zinc-blende AlAs [F-43m], interstitial Mn, with the pure elements as reservoirs by r2SCAN with HSE06 band edges (remark: a lower state may be missing; not checked against measurements) → ΔHf (EF = E_VBM + Eg/2) 1.46 eV, most stable charge state with the Fermi level at midgap 2 e
Al2SbAs [P-4m2, #115], Cu at an interstitial site (Cu_i), an ordered alloy, with the pure elements as reservoirs by r2SCAN+rVV10 with HSE06 band edges (remark: a lower state may be missing; not checked against measurements) → ΔHf (EF = E_VBM + Eg/2) 1.17 eV, most stable charge state with the Fermi level at midgap 1 e